First-principles data

gas-phase proton-transfer reaction Si(CH3)4 + HCOOH → Si(CH3)3(OCHO) + CH4 | r2SCAN-D4//ωB97X-D3(BJ) (remark: the same calculation in ωB97M-V missed its lab check on activation energies) | activation enthalpy at 298 K (from separated reactants, singlet path): 149.8 kJ/mol
gas-phase reaction SnBr4 + H2O → SnBr3(OH) + HBr | ωB97M-V//PBE0-D3(BJ) (remark: not checked against measurements; the barrier from the reactants' complex may be much higher) | activation enthalpy at 298 K (one step, from separated reactants): 76.7 kJ/mol | Gibbs energy of activation at 298 K and 1 bar (one step, from separated reactants): 115 kJ/mol | Gibbs energy of activation at 500 K and 1 bar (one step, from separated reactants): 142 kJ/mol | Gibbs energy of activation at 700 K and 1 bar (one step, from separated reactants): 168 kJ/mol
gas-phase reaction NiCl2 + SiH4 → NiHCl + SiH3Cl | ωB97M-V//PBE0-D3(BJ) (remark: not checked against measurements; the saddle lies below the separated products; oxidative addition wasn't searched) | activation enthalpy at 298 K (one step, from separated reactants): 56.3 kJ/mol | Gibbs energy of activation at 298 K and 1 bar (one step, from separated reactants): 88 kJ/mol | Gibbs energy of activation at 500 K and 1 bar (one step, from separated reactants): 111 kJ/mol | Gibbs energy of activation at 700 K and 1 bar (one step, from separated reactants): 134 kJ/mol
gas-phase abstraction Ni(tmeda)Cl2 + H → Ni(CH3N(CH3)CH2CHN(CH3)CH3)Cl2 + H2, tmeda: tetramethylethylenediamine | r2SCAN-D4//ωB97X-D3(BJ) (remark: the same calculation in ωB97M-V missed its lab check on activation energies; spin-contaminated) | activation enthalpy at 298 K (from separated reactants, doublet path): 9.5 kJ/mol
gas-phase reaction SbH2Cl → SbH + HCl | CCSD(T)//ωB97M-V (remark: not checked against measurements; the products need a change of spin) | activation enthalpy at 298 K (one step): 203.1 kJ/mol
the gas-phase reaction PtMe2(cod) + HF → PtMeF(cod) + CH4, cod: 1,5-cyclooctadiene | PBE0-D3(BJ) (remark: not checked against measurements; the barrier from the reactants' complex may be much higher) | activation enthalpy at 298 K (one step, from separated reactants): 76.1 kJ/mol | activation entropy at 298 K and 1 bar (one step, from separated reactants): -144 J/(mol K)
gas-phase reaction InMe2(nPr) → InHMe2 + propene | ωB97M(2)//PBE0-D3(BJ) (remark: not checked against measurements) | activation enthalpy at 298 K (one step): 142.1 kJ/mol
gas-phase reaction SiMe3(NEtMe) → SiMe3(NHMe) + C2H4 | PBE0-D3(BJ) (remark: not checked against measurements) | activation enthalpy at 298 K (one step): 269.0 kJ/mol | activation entropy at 298 K and 1 bar (one step): -4 J/(mol K)
the gas-phase abstraction RuCl4 + SiH3 → RuCl3 + SiH3Cl | PW6B95-D3(BJ)//ωB97X-D3(BJ) (remark: the same calculation in ωB97M-V missed its lab check on activation energies; a ground state's spin is unsure) | activation enthalpy at 298 K (from separated reactants, quartet path): -202.8 kJ/mol
gas-phase reaction Cu(iPr-amd) → Cu(CH3) + CH3CH(CH3)NC(CH3)NCHCH3, iPr-amd: N,N'-diisopropylacetamidinate | RPBE//PBE0-D3(BJ) (remark: the same calculation in ωB97M-V missed its lab check on main-group barriers) | activation enthalpy at 298 K (one step): 73.3 kJ/mol
gas-phase reaction Ge(NEt2)4 + HF → GeF(NEt2)3 + HNEt2 | r2SCAN-D4//PBE0-D3(BJ) (remark: not checked against measurements; the reactants first form a complex; the barrier from the reactants' complex may be much higher) | activation enthalpy at 298 K (one step, from separated reactants): -13.5 kJ/mol
gas-phase proton-transfer reaction Co(CH2CHCH2)(CO)3 + HCl → CoCl(CO)3 + CH3CHCH2 | PW6B95-D3(BJ)//ωB97X-D3(BJ) (remark: the same calculation in ωB97M-V missed its lab check on activation energies) | activation enthalpy at 298 K (from separated reactants, triplet path): 68.2 kJ/mol
the gas-phase oxidative addition Ir(CH2CHCH2)(CO)3 + Si2H6 → Ir(CH2CHCH2)(SiH3)2(CO)3 | ωB97M-V//ωB97X-D3(BJ) (remark: this method missed its lab check on activation energies; part of the path wasn't followed, so the barrier may be higher) | activation enthalpy at 298 K (from separated reactants, singlet path): 66.9 kJ/mol
gas-phase abstraction Ni(tmeda)Cl2 + H → Ni(tmeda)Cl + HCl, tmeda: tetramethylethylenediamine | r2SCAN-D4//ωB97X-D3(BJ) (remark: the same calculation in ωB97M-V missed its lab check on activation energies; the saddle lies below the separated products) | activation enthalpy at 298 K (from separated reactants, doublet path): -89.6 kJ/mol
gas-phase oxidative addition IrCp(CO) + CH3OH → IrH(CH3O)Cp(CO) | CCSD(T)//ωB97X-D3(BJ) (remark: the same calculation in ωB97M-V missed its lab check on activation energies; strong spin-orbit coupling is left out; its basis overbinds saddles with such heavy atoms, so the barrier is probably too low) | activation enthalpy at 298 K (from separated reactants, singlet path): -56.9 kJ/mol
gas-phase reaction CoCp(CO)2 + Si(NH2)4 → Co(NHSi(NH2)3)(CO)2 + CpH, second reactant: a molecular model of an amino group; surface modeled: silicon nitride | ωB97M-V//ωB97X-D3(BJ) (remark: not checked against measurements; another of the model's groups binds in the highest saddle, which may lie too low) | activation enthalpy at 298 K (from separated reactants, triplet path): 128.0 kJ/mol
gas-phase reaction HfCp2Cl2 + HF → HfCp2FCl + HCl | PBE0-D3(BJ) (remark: not checked against measurements; the barrier from the reactants' complex may be much higher) | activation enthalpy at 298 K (one step, from separated reactants): 19.0 kJ/mol | activation entropy at 298 K and 1 bar (one step, from separated reactants): -154 J/(mol K)
gas-phase reaction WO2HI → WO2 + HI | ωB97M(2)//PBE0-D3(BJ) (remark: not checked against measurements; the saddle lies below the separated products) | activation enthalpy at 298 K (one step): 332.0 kJ/mol
gas-phase reaction In(NHtBu)3 → In(NH2)(NHtBu)2 + Me2C=CH2 | r2SCAN-D4//PBE0-D3(BJ) (remark: not checked against measurements) | activation enthalpy at 298 K (one step): 244.9 kJ/mol
the gas-phase protolysis CoCp2 + HCl → CoCpCl + CpH | PBE0-D3(BJ)//ωB97X-D3(BJ) (remark: the same calculation in ωB97M-V missed its lab check on activation energies; a lower saddle may exist) | activation enthalpy at 298 K (from separated reactants, doublet path): 91.3 kJ/mol
the gas-phase addition MoOF4 + SiH4 → Mo(SiH3)(OH)F4 | ωB97M-V//ωB97X-D3(BJ) (remark: not checked against measurements) | activation enthalpy at 298 K (from separated reactants, singlet path): 226.5 kJ/mol
gas-phase oxidative addition Rh(C2H4)2(acac) + H2O → RhH(C2H4)2(acac)(OH), acac: acetylacetonate | PBE0-D3(BJ)//ωB97X-D3(BJ) (remark: the same calculation in ωB97M-V missed its lab check on activation energies) | activation enthalpy at 298 K (from separated reactants, singlet path): 155.3 kJ/mol
gas-phase reaction Al(CH3CH(CH2)CH3)2Cl → Al(CH3CH(CH2)CH3)(CH3)Cl + CH3CHCH2 | ωB97M-V//PBE0-D3(BJ) (remark: this method missed its lab check on main-group barriers) | activation enthalpy at 298 K (one step): 149.1 kJ/mol
the gas-phase reaction ZrEt4 + H2S → ZrEt3(SH) + C2H6 | CCSD(T)//PBE0-D3(BJ) (remark: not checked against measurements; the barrier from the reactants' complex may be much higher) | activation enthalpy at 298 K (one step, from separated reactants): 0.8 kJ/mol
gas-phase reaction Y(OEt)3 → YH(OEt)2 + MeCHO | r2SCAN-D4//PBE0-D3(BJ) (remark: not checked against measurements; the saddle lies below the separated products) | activation enthalpy at 298 K (one step): 144.0 kJ/mol
the gas-phase reaction In(iPr-amd) + H2O → In(OH) + HiPr-amd, iPr-amd: N,N'-diisopropylacetamidinato | CCSD(T)//PBE0-D3(BJ) (remark: not checked against measurements; the saddle lies below the separated products; the reactants first form a complex; the barrier from the reactants' complex may be much higher) | activation enthalpy at 298 K (one step, from separated reactants): -17.2 kJ/mol
the gas-phase silylation RhCl(PF3)2 + SiH4 → Rh(SiH3)(PF3)2 + HCl | r2SCAN-D4//ωB97X-D3(BJ) (remark: not checked against measurements; the saddle lies below the separated products) | activation enthalpy at 298 K (from separated reactants, singlet path): -1.7 kJ/mol
vapor-phase H2O addition to WOCl4 producing W(OH)2Cl4 | r2SCAN-D4//ωB97X-D3(BJ) (remark: not checked against measurements) | activation enthalpy at 298 K (from separated reactants, singlet path): 66.6 kJ/mol
gas-phase reaction Al(C2H5)2(dmap) → Al(CH3N(CH2)CH2CH(CH3)O)(C2H5) + C2H6, dmap: 1-dimethylamino-2-propoxide | ωB97M-V//PBE0-D3(BJ) (remark: this method missed its lab check on main-group barriers) | activation enthalpy at 298 K (one step): 230.3 kJ/mol
gas-phase reaction WOCl4 + SiH4 → W(O)HCl3 + SiH3Cl | CCSD(T)//PBE0-D3(BJ) (remark: not checked against measurements) | activation enthalpy at 298 K (one step, from separated reactants): 79.7 kJ/mol
gas-phase oxidative addition WCp2 + CH3OH → WH(CH3O)Cp2 | ωB97M-V//ωB97X-D3(BJ) (remark: this method missed its lab check on activation energies; strong spin-orbit coupling is left out) | activation enthalpy at 298 K (from separated reactants, singlet path): 24.1 kJ/mol
the gas-phase protolysis Pt(CH2CHCH2)2 + N2H4 → Pt(CH2CHCH2)(NH2NH) + CH3CHCH2 | PW6B95-D3(BJ)//ωB97X-D3(BJ) (remark: the same calculation in ωB97M-V missed its lab check on activation energies) | activation enthalpy at 298 K (from separated reactants, singlet path): 64.0 kJ/mol